DFT results

r2SCAN predicts that α-Ta2C in P-3m1 has a resistivity times mean free path, ρλ (in the basal plane) of 24.07 10⁻¹⁶ Ω m² and a resistivity times mean free path, ρλ (along c) of 19.66 10⁻¹⁶ Ω m².